Calculated properties

At the ωB97M-V//ωB97X-D3(BJ) level, the gas-phase dissociation SnMe3(OiPr)⁺ → SnMe3⁺ + OiPr (remark: not checked against measurements) shows a dissociation energy at 0 K of 1.48 eV.
At the ωB97M-V//ωB97X-D3(BJ) level, the gas-phase dissociation NiCl2(NCMe)⁺ → NiCl2⁺ + MeCN (NCMe: acetonitrile) (remark: not checked against measurements; spin-contaminated; a ground state's spin is unsure) shows a dissociation energy at 0 K of 2.84 eV.
At the ωB97M-V//ωB97X-D3(BJ) level, the gas-phase dissociation PCl2(NHMe)⁺ → PCl2⁺ + NHMe (remark: not checked against measurements) shows a dissociation energy at 0 K of 2.99 eV.
At the ωB97M-V//ωB97X-D3(BJ) level, the gas-phase dissociation SnH2(NMe2)2⁻ → SnH2(NMe2) + NMe2⁻ (remark: not checked against measurements; the ion is at best metastable) shows a dissociation energy at 0 K of 1.97 eV.
According to ωB97M-V//ωB97X-D3(BJ), the gas-phase dissociation Si(OH)3(OMe)⁺ → Si(OH)3⁺ + OCH3 (remark: not checked against measurements) has a dissociation energy at 0 K of 2.01 eV.
According to ωB97M-V//ωB97X-D3(BJ), the reaction SnF3⁺(g) → SnF2(g) + F⁺(g) (remark: not checked against measurements) has a dissociation energy at 0 K of 9.85 eV.
At the ωB97M-V//ωB97X-D3(BJ) level, the dissociation of gaseous In(CF3)3⁻ into In(CF3)2⁻ and CF3 (remark: not checked against measurements) shows a dissociation energy at 0 K of 2.02 eV.
According to ωB97M-V//ωB97X-D3(BJ), the reaction CrOF3⁺(g) → CrF3(g) + O⁺(g) (remark: not checked against measurements; unsure, as CCSD(T) disagrees; the double hybrid and the other functionals disagree) has a dissociation energy at 0 K of 5.64 eV.
At the ωB97M-V//ωB97X-D3(BJ) level, the gas-phase dissociation Ru(CO)3(tBu-dad)⁺ → Ru(CO)3 + tBu-dad⁺ (tBu-dad: 1,4-di-tert-butyl-1,4-diazabutadiene) (remark: not checked against measurements) shows a dissociation energy at 0 K of 4.93 eV.
According to ωB97M-V//ωB97X-D3(BJ), gas-phase fragmentation of the TiCl2Br2⁻ anion to TiClBr2⁻ and atomic chlorine (remark: not checked against measurements; unsure, as CCSD(T) disagrees) has a dissociation energy at 0 K of 4.44 eV.
At the ωB97M-V//ωB97X-D3(BJ) level, the gas-phase dissociation GaMe(OtBu)⁺ → Ga(OtBu)⁺ + CH3 (remark: not checked against measurements) shows a dissociation energy at 0 K of 3.38 eV.
According to ωB97M-V//ωB97X-D3(BJ), the gas-phase dissociation SeH(OtBu)⁺ → Se(OtBu) + H⁺ (remark: not checked against measurements; the ion is at best metastable) has a dissociation energy at 0 K of 8.10 eV.
According to ωB97M-V//ωB97X-D3(BJ), the gas-phase dissociation Ge(SiMe3)Cl3⁻ → GeCl3 + SiMe3⁻ (remark: not checked against measurements) has a dissociation energy at 0 K of 3.72 eV.
At the ωB97M-V//ωB97X-D3(BJ) level, the gas-phase dissociation TaCl5(PH3)⁺ (in loosely held pieces) → TaCl5⁺ + PH3 (remark: not checked against measurements; DFT may falsely share the charge between the ion's pieces) shows a dissociation energy at 0 K of 1.49 eV.
According to ωB97M-V//ωB97X-D3(BJ), the gas-phase dissociation SeMe(SH)⁻ → SeMe⁻ + SH (remark: not checked against measurements) has a dissociation energy at 0 K of 1.34 eV.
According to ωB97M-V//ωB97X-D3(BJ), anion dissociation (RuHCl2⁻ → RuCl2 + H⁻, gas phase) (remark: not checked against measurements) has a dissociation energy at 0 K of 4.19 eV.
According to ωB97M-V//ωB97X-D3(BJ), gas-phase fragmentation of the HfOBr⁻ anion to HfO⁻ and atomic bromine (remark: not checked against measurements; includes a large, rough spin-orbit shift) has a dissociation energy at 0 K of 4.93 eV.
According to ωB97M-V//ωB97X-D3(BJ), the gas-phase dissociation MgH(OMe)⁻ → Mg(OMe)⁻ + H (remark: not checked against measurements) has a dissociation energy at 0 K of 1.90 eV.
At the ωB97M-V//ωB97X-D3(BJ) level, the gas-phase dissociation TaF5(OMe2)⁺ (in loosely held pieces) → TaF5 + Me2O⁺ (remark: not checked against measurements) shows a dissociation energy at 0 K of 0.33 eV.
According to ωB97M-V//ωB97X-D3(BJ), the gas-phase dissociation HfBr(NMe2)2⁺ → HfBr(NMe2) + NMe2⁺ (remark: not checked against measurements; the spin-orbit correction may lower a closed shell slightly too much; a ground state's spin is unsure; the ion is taken intact, though it has a lower isomer) has a dissociation energy at 0 K of 6.69 eV.
At the ωB97M-V//ωB97X-D3(BJ) level, the gas-phase dissociation Cu(OiPr)⁻ → Cu + OiPr⁻ (remark: not checked against measurements) shows a dissociation energy at 0 K of 1.91 eV.
According to ωB97M-V//ωB97X-D3(BJ), the gas-phase dissociation CF3CH2CH3⁺ → CF3CH2⁺ (rearranged) + CH3 (parent molecule: 1,1,1-trifluoropropane) (remark: not checked against measurements) has a dissociation energy at 0 K of 1.36 eV.
According to ωB97M-V//ωB97X-D3(BJ), the gas-phase fragmentation [CHClBrI]⁻ (weakly associated fragments) → [CHBrI]⁻ + Cl (remark: not checked against measurements) has a dissociation energy at 0 K of 2.89 eV.
According to ωB97M-V//ωB97X-D3(BJ), the gas-phase dissociation WOCl4(OMe2)⁻ → WOCl4⁻ + Me2O (remark: not checked against measurements) has a dissociation energy at 0 K of 0.42 eV.